compound & system & method & remark & result \\
\hline
otherwise hydrogen-terminated 4H-SiC(0001) surface with steps one bilayer high & reaction H2O(g) → OH* + H* (dissociative adsorption; OH goes to the Si atom and H to the C atom) at an atom of a step's edge and the lower terrace's nearest (bare C and bare Si), 2.62 nm² cell & r²SCAN+rVV10 & - & O-Si bond length of the newly formed bond in the product 1.66 Å; H-C bond length of the newly formed bond in the product 1.10 Å \\
amorphous SiO2 with 4.1 OH per nm² & reaction C4H12NOSi* + H* → C4H13NOSi at a full inhibitor layer of bis(dimethylamino)dimethylsilane (bound by SiMe2(NMe2)2 + H* → SiC4H12N* + C2H7N; 2.1 per nm²), 1.45 nm² cell & r²SCAN+rVV10 & one patch of a glass that a learned potential made; the slab has a lower form & length of the new O-Si bond in the product 1.66 Å \\
Si(100)-(2×1), with one H on each dimer atom & reaction Si-H* + BuPO3H2 → Si-O2P(OH)Bu* + H2 (BuPO3H2 = butylphosphonic acid), 1.18 nm² cell & r²SCAN+rVV10 & - & length of the new O-Si bond in the product 1.68 Å \\